Computed values

At the DFT (r2SCAN) level, magnesium sulfide (R3m) shows an orientationally averaged electronic relative permittivity ε<sub>r</sub>,∞ of 3.759, a direction-averaged n(0) of 1.939 and a linear birefringence (e-ray index minus o-ray index) of 0.014. When MgS (B1, Fm-3m) is measured, the refractive index is 2.271 (at 589 nm). When MgS (rock-salt, Fm-3m) is measured, the electronic permittivity is 5.11.